- cubic Ca6CeTe8 [Fm-3m, cubic]: r2SCAN+rVV10 ΔEf -1.78 eV/atom
- CsK2ZnH5 [I4/mcm]: DFT (r2SCAN) me* 0.64 m_0
- monoclinic BO5SbZn [C2/c, monoclinic]: DFT (r2SCAN) electron density-of-states effective mass 0.40 m_0, effective density of states in the conduction band at 300 K 6.3e+18 cm⁻³, energy distance from the lowest conduction band to the next 2.44 eV, effective mass of holes 2.3 m_0, valence-band density-of-states effective mass 2.4 m_0, effective density of states for holes at T = 300 K 9.5e+19 cm⁻³
- Rb2AgCoO4 [Amm2]: r2SCAN+U spacing between the uppermost valence band and the next one of like spin 0.23 eV
- cubic Ba4Bi7In6 [Im-3m, cubic]: r2SCAN+rVV10 minimum In–Bi interatomic distance 3.20 Å, minimum Ba–Bi interatomic distance 3.69 Å
- La3RhIn5 [P-62m]: DFT (r2SCAN) elastic tensor component C11 102 GPa, elastic tensor component C12 42.4 GPa, elastic tensor component C13 44.4 GPa, elastic tensor component C33 107 GPa, elastic tensor component C44 50.1 GPa
- rhombohedral BiF6Mo [R-3, rhombohedral]: r2SCAN+U electron density-of-states effective mass 1.3 m_0, effective density of states in the conduction band at 300 K 3.6e+19 cm⁻³, energy offset of the next same-spin conduction band 0.56 eV, spin splitting between the conduction band edges 0.22 eV, effective mass of holes 3.5 m_0, valence-band density-of-states effective mass 4.6 m_0
- YAg2SnS4 [P2/m]: DFT (r2SCAN) mean atomic volume 21.0 A^3/atom